DFT results

We ran GGA-PBE on a neutral Si vacancy (next to 3 Ge and 1 Si) in GeSi3 (P3m1) (36-atom cell) (remark: doubtful) and found that its net spin moment of the cell is 0.500 μB and its largest spin moment on one atom is 0.102 μB.
We ran GGA-PBE on a neutral missing Mg atom in MgTe (magnesium telluride) (No. 181) (24-atom cell) (remark: doubtful) and found that its net spin moment of the cell is 0.003 μB.
When a neutral missing Si atom (site 2 of 2) in HfSnSi2O8 (No. 119) (36-atom cell) is calculated with GGA-PBE, the net spin moment of the cell is 4 μB and the largest spin moment on one atom is 0.661 μB.
We ran r²SCAN on vanadium incorporated on the Mg sublattice in MgHg2STe2 (No. 156) (1 in 4) (remark: doubtful: the moment doesn't fit the electron count, so bands are partly filled on this k-mesh) and found that its net spin moment of the cell is 2.779 μB and its largest spin moment on one atom is 2.321 μB.
When Hf incorporated on the Ta sublattice in Ta2O5 (tantalum(V) oxide) (No. 55) (1 in 8) is calculated with BLYP (remark: doubtful), the net spin moment of the cell is 0.001 μB and the largest spin moment on one atom is 0.000 μB.
When Si incorporated on the N sublattice in ordered Ga0.25Al0.75N (No. 215) (1 in 16) is calculated with PBE+D3(BJ), the net spin moment of the cell is 1 μB and the largest spin moment on one atom is 0.361 μB.
We ran GGA-PBE on a neutral Y-on-Ta antisite defect in M'-type yttrium orthotantalate (24-atom cell) and found that its net spin moment of the cell is 2 μB and its largest spin moment on one atom is 0.314 μB.
We ran GGA-PBEsol on P incorporated on the O sublattice (next to 1 Hf and 2 Zr) in ordered Hf0.25Zr0.5Ti0.25O2 (No. 65) (1 in 16) and found that its net spin moment of the cell is 0.999 μB and its largest spin moment on one atom is 0.308 μB.
When La substituting for Sr in cubic SrTiO3 (Pm-3m) (25% La) is calculated with SCAN (remark: doubtful: the moment doesn't fit the electron count, so bands are partly filled on this k-mesh), the net spin moment of the cell is 0.621 μB and the largest spin moment on one atom is 0.148 μB.
We ran r²SCAN on Ga incorporated on the Sn sublattice in SnPS3 (No. 148) (1 in 6) and found that its net spin moment of the cell is 1 μB and its largest spin moment on one atom is 0.303 μB.
When F substituting for O (site 1 of 3) in HfTi3O8 (C222) (1 in 24) is calculated with GGA-PBE (remark: doubtful), the net spin moment of the cell is 0.333 μB and the largest spin moment on one atom is 0.051 μB.
When a neutral missing As atom (site 2 of 6) in Ga5AlAs6 (No. 156) (36-atom cell) is calculated with PBEsol+D3 (remark: doubtful), the net spin moment of the cell is 0.249 μB and the largest spin moment on one atom is 0.044 μB.